| compound | symmetry | system | method | remark | result |
|---|---|---|---|---|---|
| tetragonal Al7PSb6 | I-4m2, No. 119 | - | PET-MAD-S 1.6+D3(BJ) (machine-learned potential) | - | second-order elastic constant C44 40.29 GPa; Poisson's ratio from the Hill-averaged bulk and shear moduli 0.269; empirically predicted hardness HV 4.565 GPa; vL (polycrystal) 4.848 km/s; transverse sound velocity vt of the polycrystalline aggregate 2.724 km/s; ΘD (elastic) 298.4 K |
| monoclinic PtCuO2 | P2/m, No. 10 | same cell size and shape as PtAgO2 | PBEsol | - | Voigt–Reuss–Hill shear modulus 35.13 GPa; E_Hill 91.43 GPa; Poisson's ratio from the Hill-averaged bulk and shear moduli 0.301; vL (polycrystal) 3.700 km/s; transverse sound velocity vt of the polycrystalline aggregate 1.972 km/s; ΘD (elastic) 276.5 K |
| CdHgSeTe | Pmm2 | - | PET-MAD-S 1.6+D3(BJ) (machine-learned potential) | - | ΔEf -0.42 eV/atom |
| trigonal HfVSn2S8 | P3m1, No. 156 | ε_biax = +1% in the (0001) plane, all other strains zero | MVS | - | net spin moment 0.08 μB per atom |
| Zn4S2SeTe | P3m1 | +1% uniaxial strain along [0001] | rev-vdW-DF2 | doubtful: the gap is so narrow that the bands may be crossed or inverted | theoretical lowest direct band-gap energy E_dir 0.084 eV |
| trigonal RbLiZrF6 | P312, No. 149 | - | PBEsol | - | ρ 3.216 g cm⁻³; ⟨dNN⟩ 2.107 Å; lattice parameter a 5.431 Å; unit-cell parameter c 6.017 Å; ⟨dNN⟩ (Zr site, 6-fold coordination) 2.015 Å |
| hexagonal YRh3B2 | P6/mmm, No. 191 | - | PBEsol+DMFT | - | theoretical VBM–CBM gap 0.00 eV |
| tetragonal Ti2Si | I4/mcm, No. 140 | - | SCAN | doubtful: it includes the strain energy of another functional's geometry | ΔEf -0.71 eV/atom |
| Nb2CSe2 | P-3m1 | - | r2SCAN+D3(BJ) | - | D(E) averaged from about 0.2 eV below to about 0.2 eV above EF 0.210 states/eV per atom |
| tetragonal Ta4VTi5 | P4/mmm, No. 123 | - | r2SCAN | - | average volume per atom 16.9 Å³ per atom |
| CO2 | R-3c | at 3 GPa | HSE06+D3 | - | theoretical VBM–CBM gap 8.62 eV |
| monoclinic Fe3PtNi4 | C2/m, No. 12 | ε_biax = -4.5% in the (010) plane, all other strains zero | PBEsol | - | D(E) averaged from about 0.2 eV below to about 0.2 eV above EF 0.847 states/eV per atom; spin polarisation of the electronic states near the Fermi level -38.02 %; largest atomic spin magnetic moment 2.588 μ_B; energy relative to the unstrained structure 80.05 meV atom⁻¹; mean in-plane stress σ∥ (positive = tensile) -27.94 GPa |